Simulation summary

| compound | space group | functional | formation energy [eV/atom] |
|---|---|---|---|
| Ga2Al2As3Sb | C2, No. 5 | DFT-r2SCAN | -0.45 |
| Ti3TaIn2C2 | P3m1, No. 156 | DFT (LDA) | -0.73 |
| Li2MgZnBi2 | P-4m2, No. 115 | BLYP | -0.38 |
| CuInAl3GaO8 | R3m, No. 160 | DFT-PBEsol | -2.27 |
| Au2CdHfSe2Te2 | Fmm2, No. 42 | DFT-r2SCAN | -0.45 |
| Ba2Sr2Bi2O | I4/mmm | DFT-PBEsol | -1.44 |
| Sc3Cu3SiGe2 | P-62m | DFT-PBEsol | -0.73 |
| Sr2PdPtAs2 | Pc, No. 7 | SOGGA | -0.95 |